When YFeAl2 in Cmcm is calculated with PBEsol, the lowest optical phonon at the zone centre (negative if imaginary) is 107.8 cm⁻¹.
When C54 TiGe2 in Fddd (-1% isotropic strain within the (100) plane) is calculated with PBEsol, the density of states within about 0.2 eV of the Fermi level is 0.345 states/eV per atom, the energy relative to the unstrained cell is 3.000 meV/atom and the mean in-plane stress, positive in tension is -3.267 GPa.